crystal & functional & remark & reaction threshold energy from thermochemistry at 0 K [eV] \\
\hline
the gas-phase ion-pair formation e⁻ + B(OEt) → B⁻ + OEt⁺ (rearranged) + e⁻ & PBE0-D3(BJ)//ωB97X-D3(BJ) & not checked against measurements & 12.03 \\